The reaction Ru(tmm)(CO)3 → RuC7H6O3* (in which its C bonds to the surface's N; Ru(tmm)(CO)3 = tricarbonyl(trimethylenemethane)ruthenium) on clean TiN (100) facet (1.16 nm² slab cell, gas phase at 10 Pa) was studied in transition-state theory on optB88-vdW//r2SCAN+rVV10 (remark: r2SCAN+rVV10 missed its lab check on sticking probabilities), where its log10 of the rate constant of the reaction from the adsorbed state in s⁻¹ (250 °C) equals 7.2.

Within PBE0-D3(BJ)/SMD//B3LYP-D4, the aqueous cleavage of the Si-O bond of SiF3-OSi(NH2)3 (a cluster model of silicon oxynitride) by F⁻ (3 further explicit waters, etchant at 1 mol/L, associative path) (remark: this method missed its lab check) is found to have a Gibbs energy of the reactant complex relative to the separated reactants (25 °C) of 34.8 kJ/mol, a Gibbs energy of the first intermediate relative to the separated reactants (adduct, 25 °C) of -22.7 kJ/mol, a Gibbs energy of the second transition state relative to the separated reactants (Si-O forms, 25 °C) of 6.6 kJ/mol, a Gibbs energy of the second intermediate relative to the separated reactants (adduct, 25 °C) of -9.8 kJ/mol, a Gibbs energy of the third transition state relative to the separated reactants (H transfer, 25 °C) of -10.1 kJ/mol and a Gibbs energy of the third intermediate relative to the separated reactants (adduct, 25 °C) of -20.8 kJ/mol.

Within r2SCAN meta-GGA, a Zn atom (bonded to 6 O at 1.98 to 2.38 Å) in non-crystalline In–Ga–Zn oxide with [In]:[Ga]:[Zn] = 2:1:3 (undefected host, quenched structure no. 2) (remark: such values missed their lab check; a learned potential made the glass) is found to have a quadrupole coupling C_Q of ⁶⁷Zn of 19.0 MHz and a field-gradient asymmetry η of 0.48.

rutile TiO2 with 1 Sc for Ti and 1 Sb for Ti in 8 formula units (lowest arrangement found, stress-free, space group C2/m) was studied in DFT (PBEsol) (remark: not checked against measurements), where its theoretical band gap equals 2.03 eV.

the TS for H penetration into the Al/Sc-terminated Al3Sc(111) surface (10.3 H/nm² (9/cell), weakest-bound adatom, surface ↔ subsurface (≤ 2.15 Å deep), most stable site of each, rest on the surface) was studied in rev-vdW-DF2 (remark: the saddle leads to a state with another adatom moved), where its height of H above the clean surface's top atoms equals 0.06 Å, its distance from H to the nearest Al equals 1.72 Å, its distance from H to the nearest Sc equals 2.06 Å, its distance from H to the nearest H equals 2.09 Å, its distance from H to the nearest other H of the layer equals 2.09 Å and its Bader charge of H equals -0.85 e.

Within ωB97M-V/SMD//B3LYP-D4, the first transition state in the aqueous cleavage of the Si-Si bond of SiH2(OH)-SiH3 (a cluster model of silicon) by water (3 further explicit waters, in pure water, direct path with no adduct; at this point: Si-O forms, Si-Si breaks and H transfer) is found to have a Si-Si Wiberg bond order (bond to the leaving group) of 0.27, an intrinsic atomic orbital charge on the central Si of 1.28 e, an intrinsic atomic orbital charge on the leaving Si of -0.24 e and a Si-O Wiberg bond order (forming bond) of 0.65.

Within PBEsol (partly with r2SCAN force constants) + T-matrix, interstitial Si in wurtzite GaN [P63mc] (charge +4) (remark: not checked against measurements; the defect's scattering is probably a little low; a weak resonance can come from the cell's size) is found to have a resonant phonon-scattering frequency of 2.7 THz.

the reaction [In(C3H4N2)(H2O)5]³⁺ ⇌ [In(C3H4N2)(OH)(H2O)4]²⁺ + H⁺ in aqueous solution (ligand, in any protonation state: pyrazole) was studied in ωB97M-V/C-PCM//B3LYP-D4 with no outer waters and a literature proton hydration energy (remark: the same calculation in ωB97M-V/SMD missed its lab check; a structure keeps a stray imaginary mode), where its pKa at 25 °C equals -8.6.

The reaction SiH2I2 → SiH2I* + I* (opening one of the surface's Si-Si bonds) on Si(100)-2×1:H, with a single H on every dimer atom (cell footprint 1.18 nm²) was studied in rev-vdW-DF2//r2SCAN+rVV10 (remark: r2SCAN+rVV10 missed its lab check on barriers), where its activation barrier (from the adsorbed state) equals 1.74 eV and its transition-state energy (relative to the separated reactants) equals 1.35 eV.

Within DFT (PBEsol), wurtzite ZnO with Mg on 58.3% of the cation sites (stress-free, one quasi-random Mg28Zn20O48 cell, single domain) (remark: not checked against measurements) is found to have a piezoelectric constant e33 of 1.54 C/m², a piezoelectric constant e31 of -0.65 C/m², a piezoelectric constant e15 of -0.44 C/m² and a piezoelectric constant e31,f of a clamped film of -1.57 C/m².

a vacuum-separated Hf0.5Zr0.5O2 (101) slab containing 4 cation planes and constructed from the non-centrosymmetric orthorhombic structure (space group Pca2_1) (c-axis polarization, plane-by-plane Hf/Zr alternation, 1×2 surface supercell, 1 extra O²⁻ on the positive surface and as many missing from the negative surface per 74 Å²) was studied in r2SCAN+rVV10 (remark: not checked against measurements; it may have no barrier to the lower form; only metastable), where its spacing between cation layers 1 and 2 (counted from the polarization's positive face) equals 1.513 Å, its spacing between cation layers 2 and 3 (counted from the polarization's positive face) equals 1.962 Å and its spacing between cation layers 3 and 4 (counted from the polarization's positive face) equals 1.644 Å.

A surface N atom (bonded to H and 2 Si; 1.3 Å below the surface's top heavy atom; one of 9 alike) of β-Si3N4(0001) with 6.0 F and 6.0 NH per nm² was studied in HSE06 ΔSCF on r2SCAN+rVV10 geometries (remark: its lab check passed, but had no case like this), where its core-level N 1s binding energy (from the vacuum level, calibrated to one measured line) equals 403.33 eV and its core-level N 1s binding-energy shift (relative to the substrate's own line) equals 0.53 eV.